harmonic transition-state theory on rev-vdW-DF2 run on the reaction Ru(C6H6)(chd)* → Ru(C6H6)* + chd* on Ru(10-15) precovered with 5.9 NH per nm², 1.69 nm² cell, chd: 1,3-cyclohexadiene (remark: this method missed its lab check on clean surfaces' barriers; the layer rearranges into a higher form than its reference, and a lower one may exist; the barrier may be far too high, as the path may not begin at the reactant's lowest pose; the search may have missed a lower arrangement of the layer; DFT didn't follow the whole path; may be too fast, as any rise to the separated fragments isn't counted) finished: log10 of the forward rate constant in s⁻¹ at 200 °C = 2.8, log10 of the forward rate constant in s⁻¹ at 300 °C = 4.5, log10 of the forward rate constant in s⁻¹ at 400 °C = 5.7
r2SCAN+rVV10 run on antipolar Pbca phase of Hf0.5Zr0.5O2 with Zn substituted on 3.12% of the cation sites and 1.56% of the O sites vacant for charge compensation, epitaxially strained to the (111) plane of the polar phase at 0% biaxial strain, in its own lowest-energy orientation, single Zr16Hf15ZnO63 SQS finished: volume per cation = 33.45 Å^3, σ_in-plane, mean (+ tensile, − compressive) = 1.7 GPa
optB88-vdW//rev-vdW-DF2 run on SiH2CH3 adsorbed on Si-terminated MnP-type RhSi(011) (axes b < a < c) precovered with 4.4 PF3 per nm², surface cell area 1.58 nm² (remark: the same calculation in rev-vdW-DF2 missed its lab check on clean surfaces) finished: ΔE_form with CH4, SiH4 and H2 gases as the energy reference = -0.21 eV, coverage-induced change in adsorption energy from the clean surface (positive if weaker) = 0.72 eV
ωB97M-V/SMD//B3LYP-D4 with no outer waters and a literature proton hydration energy run on aqueous reduction [Cu(CH5N)(H2O)5]²⁺ + e⁻ → [Cu(CH5N)(H2O)3]⁺ + 2 H2O, ligand, in any protonation state: methylamine (remark: this method missed its lab check; the method's mean absolute error on like measurements is 0.49 V) finished: E°_red (vs. SHE) = 0.66 V
r2SCAN meta-GGA run on amorphous ternary oxide containing indium and gallium in a mole ratio of 1 to 5, Ga atom (bonded to 4 O; 3.91 Å from the defect) (the higher in shift of 2 such) at an O vacancy (charge +2; the missing O was bonded to 3 Ga; nearest metals Ga at 1.9 Å, Ga at 1.9 Å, Ga at 2.0 Å, Ga at 3.5 Å and Ga at 3.6 Å) (remark: not checked against measurements; a learned potential made the glass; without the cell's charged background, about 0.2 eV higher per unit of positive charge; with the core hole its sign may differ) finished: initial-state contribution to the Ga 1s binding energy shift from the average over Ga atoms in the defect-free film = 0.43 eV, initial-state Ga 1s core-level shift (CLS) from the same atom's binding energy in the pristine structure = 0.36 eV
RPBE//r2SCAN+rVV10 run on bare wurtzite ZnO(10-10), etch step CF3I(g) → CF3 (on 1 O) + I (on 2 Zn) (CF3I breaking its C-I bond), 1.34 nm² cell (remark: not checked against measurements) finished: reactant adsorption energy (negative if bound) = -0.24 eV, product energy relative to the separated reactants = -1.82 eV
HSE06 hybrid DFT run on an O vacancy with added NH near the interface of amorphous Al2O3 on amorphous InGaZnO4, 6.4 Å into the amorphous InGaZnO4 from interface 1 (remark: one site in one model; a metastable level; the passivant doesn't stay bonded at the defect; the defect moves or rebonds away from this site; includes a wider rearrangement of the stack; an unsure charge correction; its depth differs with its charge; this method missed its lab check) finished: +6/+5 trap level above the valence band edge of amorphous InGaZnO4 = 1.16 eV
r2SCAN ΔSCF on r2SCAN+rVV10 geometries run on bare (111) surface of cubic bixbyite In2O3, surface O atom (bonded to 2 In, and to O of the adsorbate; 0.2 Å above the adsorbate-free surface's top heavy atom) beside adsorbed atomic O, coverage 0.56 × 10¹⁴ cm⁻² (remark: a bond of the surface opens) finished: BE(O 1s) relative to E_vac of the surface prior to adsorption (single-line experimental calibration) = 536.13 eV, binding energy offset of the oxygen 1s photoemission peak from the substrate's own peak = 1.19 eV, initial-state contribution to the O 1s core-level shift relative to the substrate peak = 0.58 eV, final-state (screening) contribution to the O 1s binding energy shift from the substrate line = 0.61 eV